{"compound": "NbP", "space_group": "F-43m", "method": "r²SCAN", "remark": "doubtful: it includes the strain energy of another functional's geometry", "energy relative to the I41md phase [meV atom⁻¹]": 936.0}
{"compound": "NbAs", "space_group": "Fm-3m", "method": "PW91", "remark": "doubtful: it includes the strain energy of another functional's geometry", "energy relative to the I41md phase [meV atom⁻¹]": 434.3}